Simulation summary

| formula | system | functional | remark | result |
|---|---|---|---|---|
| (La, Sc)-codoped ZrO2 in the antipolar Pbca structure (3.12% and 3.12% cation substitution, respectively, with compensating vacancies at 1.56% of O sites) | stress-free, one quasi-random Zr30LaScO63 cell | r²SCAN+rVV10 | - | average volume per cation 33.90 Å^3 |
| layered hexagonal (held flat) GaN with Gd on 33.3% of the cation sites | clamped to the wurtzite phase's (0001) plane at +3% biaxial strain, one quasi-random Ga32Gd16N48 cell | r²SCAN+rVV10 | - | average volume per cation 26.62 Å^3; c-to-a ratio 1.426; σin-plane, mean (+ tensile, − compressive) -3.0 GPa |
| polar orthorhombic (Pca21) HfO2 with Mg on 6.25% of the cation sites and compensating vacancies on 3.12% of the O sites | clamped to the polar phase's (111) plane at -2% biaxial strain, in its own lowest orientation, one quasi-random Hf30Mg2O62 cell | r²SCAN+rVV10 | - | average volume per cation 32.38 Å^3; σin-plane, mean (+ tensile, − compressive) -7.7 GPa |
| wurtzite GaN with 16.7% Ca and 16.7% Ti on the cation sublattice | (0001) film at +2% biaxial strain, one quasi-random Ga32Ca8Ti8N48 cell, uniform polarization reversal through the layered hexagonal structure | r²SCAN+rVV10 | - | average volume per cation in the transition-state structure 23.31 Å^3; ratio of lattice constants c/a at the transition state 1.412; calculated band gap (at the transition state) 1.25 eV |
| antipolar orthorhombic (Pbca) HfO2 with Al on 6.25% of the cation sites and H on 3.12% of the anion sites | stress-free, one quasi-random Hf30Al2O62H2 cell | r²SCAN+rVV10 | - | average volume per cation 32.32 Å^3 |
| polar orthorhombic (Pca21) ZrO2 with N on 3.12% of the anion sites and Cl on 3.12% of the anion sites | stress-free, Zr32O60N2Cl2 cell, uniform polarization reversal with oxygen crossing the cation planes, through Pbcm | r²SCAN+rVV10 | - | average volume per cation in the transition-state structure 33.95 Å^3; calculated band gap (at the transition state) 3.94 eV |
| wurtzite AlN with 8.33% In and 8.33% Lu on the cation sublattice | stress-free, one quasi-random Al40In4Lu4N48 cell, uniform polarization reversal through the layered hexagonal structure | r²SCAN+rVV10 | - | average volume per cation in the transition-state structure 21.20 Å^3; ratio of lattice constants c/a at the transition state 1.277; calculated band gap (at the transition state) 2.91 eV |
| wurtzite AlN with Mg on 12.5% of the cation sites and compensating vacancies on 4.17% of the N sites | stress-free, one quasi-random Al42Mg6N46 cell, uniform polarization reversal through the layered hexagonal structure | r²SCAN+rVV10 | - | average volume per cation in the transition-state structure 20.28 Å^3; ratio of lattice constants c/a at the transition state 1.314; calculated band gap (at the transition state) 0.37 eV |
| wurtzite AlN with Zn on 8.33% of the cation sites and Hf on 8.33% of the cation sites | (0001) film at -2% biaxial strain, one quasi-random Al40Zn4Hf4N48 cell, lowest unconstrained path found for polarization reversal in 48 formula units | r²SCAN+rVV10 | - | average volume per cation in the transition-state structure 21.53 Å^3; ratio of lattice constants c/a at the transition state 1.672; calculated band gap (at the transition state) 2.69 eV |
| Na-doped polar orthorhombic ZrO2 (Pca2₁) with Na on 6.25% of cation sites and charge-compensating vacancies on 4.69% of O sites | stress-free, one quasi-random Zr30Na2O61 cell | r²SCAN+rVV10 | - | average volume per cation 34.12 Å^3; mean anion polar displacement (fluorite reference) 0.251 angstrom |
| yttrium-doped wurtzite AlN (33.3% of cation sites) | (0001) film at -1% biaxial strain, one quasi-random Al32Y16N48 cell, lowest unconstrained path found for polarization reversal in 48 formula units | r²SCAN+rVV10 | - | average volume per cation in the transition-state structure 25.48 Å^3; ratio of lattice constants c/a at the transition state 1.619; calculated band gap (at the transition state) 2.93 eV |
| Ca-doped polar orthorhombic Hf0.75Zr0.25O2 (Pca2₁) with Ca on 3.12% of cation sites and charge-compensating vacancies on 1.56% of O sites | stress-free, one quasi-random Hf23Zr8CaO63 cell, uniform polarization reversal through the tetragonal structure | r²SCAN+rVV10 | - | average volume per cation in the transition-state structure 33.49 Å^3; calculated band gap (at the transition state) 4.38 eV |
| O-deficient orthorhombic Pca2_1 Hf0.5Zr0.5O2 with uncompensated vacancies on 1.56% of the O sites | (111) film at 0% biaxial strain, one quasi-random Hf16Zr16O63 cell, uniform polarization reversal through the tetragonal structure | r²SCAN+rVV10 | - | average volume per cation in the transition-state structure 33.50 Å^3; calculated band gap (at the transition state) 1.65 eV |
| wurtzite Al0.75Sc0.25N with Si on 6.25% of the cation sites and compensating vacancies on 2.08% of the cation sites | (0001) film at -2% biaxial strain, one quasi-random Al32Sc12Si3N48 cell, lowest unconstrained path found for polarization reversal in 48 formula units | r²SCAN+rVV10 | - | average volume per cation in the transition-state structure 22.13 Å^3; ratio of lattice constants c/a at the transition state 1.638; calculated band gap (at the transition state) 3.01 eV |
| polar orthorhombic (Pca21) HfO2 with Y on 12.5% of the cation sites and compensating vacancies on 3.12% of the O sites, with the dopants filling adjacent cation planes in turn, normal to the polar phase's c axis | stress-free, Hf28Y4O62 cell, uniform polarization reversal with oxygen crossing the cation planes, through Pbcm | r²SCAN+rVV10 | a more distorted form of the stress-free polar phase is lower; includes an atom's hop to another site | average volume per cation in the transition-state structure 33.22 Å^3; calculated band gap (at the transition state) 3.88 eV |
| wz-AlN containing Mg and Zr at overall cation-site fractions of 12.5% and 12.5%, with the dopants arranged in unbroken columns along [0001] | stress-free, Al36Mg6Zr6N48 cell, lowest unconstrained path found for polarization reversal in 48 formula units | r²SCAN+rVV10 | - | average volume per cation in the transition-state structure 22.58 Å^3; ratio of lattice constants c/a at the transition state 1.553; calculated band gap (at the transition state) 3.09 eV |
| wurtzite Al0.75Sc0.25N with hafnium substituted on 6.25% of cation sites and a compensating cation-vacancy concentration of 2.08% of cation sites | (0001) film at -1% biaxial strain, one quasi-random Al32Sc12Hf3N48 cell, uniform polarization reversal through the layered hexagonal structure | r²SCAN+rVV10 | - | average volume per cation in the transition-state structure 20.69 Å^3; ratio of lattice constants c/a at the transition state 1.404; calculated band gap (at the transition state) 1.99 eV |
| layered hexagonal (held flat) AlN with Si on 6.25% of the cation sites and compensating vacancies on 2.08% of the cation sites | clamped to the wurtzite phase's (0001) plane at +3% biaxial strain, one quasi-random Al44Si3N48 cell | r²SCAN+rVV10 | - | average volume per cation 18.72 Å^3; c-to-a ratio 1.335; σin-plane, mean (+ tensile, − compressive) -13.2 GPa |
| La,Gd-codoped polar orthorhombic (Pca2_1) Hf0.5Zr0.5O2 with La on 3.12% and Gd on 3.12% of the cation sites and compensating vacancies on 1.56% of the O sites | stress-free, one quasi-random Hf15Zr15LaGdO63 cell, uniform polarization reversal with oxygen crossing the cation planes, through Pbcm | r²SCAN+rVV10 | 4f levels left out | average volume per cation in the transition-state structure 33.28 Å^3; calculated band gap (at the transition state) 3.89 eV |
| Ca-doped polar orthorhombic (Pca2_1) HfO2 with Ca on 3.12% of cation sites, compensating vacancies on 1.56% and uncompensated vacancies on 3.12% of the O sites | stress-free, one quasi-random Hf31CaO61 cell, uniform polarization reversal with oxygen crossing the cation planes, through Pbcm | r²SCAN+rVV10 | - | average volume per cation in the transition-state structure 32.13 Å^3; calculated band gap (at the transition state) 1.36 eV |
| (La, Y)-codoped HfO2 in the antipolar Pbca structure (3.12% and 3.12% cation substitution, respectively, with compensating vacancies at 1.56% of O sites) | stress-free, one quasi-random Hf30LaYO63 cell | r²SCAN+rVV10 | - | average volume per cation 33.35 Å^3 |
| wurtzite Al0.75Sc0.25N with zirconium substituted on 6.25% of cation sites and a compensating cation-vacancy concentration of 2.08% of cation sites | (0001) film at +2% biaxial strain, one quasi-random Al32Sc12Zr3N48 cell, lowest unconstrained path found for polarization reversal in 48 formula units | r²SCAN+rVV10 | - | average volume per cation in the transition-state structure 22.98 Å^3; ratio of lattice constants c/a at the transition state 1.423; calculated band gap (at the transition state) 2.58 eV |
| wurtzite AlN with 4.17% Ca and 4.17% Sn on the cation sublattice | stress-free, one quasi-random Al44Ca2Sn2N48 cell, lowest unconstrained path found for polarization reversal in 48 formula units | r²SCAN+rVV10 | - | average volume per cation in the transition-state structure 21.99 Å^3; ratio of lattice constants c/a at the transition state 1.612; calculated band gap (at the transition state) 3.22 eV |
| polar orthorhombic (Pca21) HfO2 with Y on 6.25% of the cation sites and P on 6.25% of the cation sites | stress-free, one quasi-random Hf28Y2P2O64 cell, lowest unconstrained path found for polarization reversal in 32 formula units | r²SCAN+rVV10 | - | average volume per cation in the transition-state structure 33.73 Å^3; calculated band gap (at the transition state) 4.38 eV |